Task: estimate the RPA, on RPBE's structures result for CrB-type nickel monoboride(1 1 1) surface (sites: 1).
Answer: E_ads(H) from the RPA -0.28 eV

Q: What does RPA, on RPBE's structures give for PtNiSi2(1 1 -1) surface [P21/m, no. 11] (sites: 2)?
A: The E_ads(H) from the RPA is -0.43 eV.

Q: What does RPA, on RPBE's structures give for the (110) surface of RhCuAl2 [Fm-3m] (sites: 1)?
A: The E_ads(H) from the RPA is -0.06 eV.

Q: What does RPA, on RPBE's structures give for the (001) surface of IrGe2 [P2/m]?
A: The E_ads(H) from the RPA is -0.29 eV.